Simulation summary

Task: estimate the PET-MAD-S 1.6 (machine-learned potential) result for Ru2PS2Br (P2_1, No. 4).
Answer: formation enthalpy -0.5 eV atom⁻¹

Experimentally, TiO2 (I41/amd) has a formation enthalpy of -939.7 kJ/mol, or -3.246 eV/atom (anatase, 298 K).
Task: estimate the WC result for anatase TiO2.
Answer: formation enthalpy -3.3 eV atom⁻¹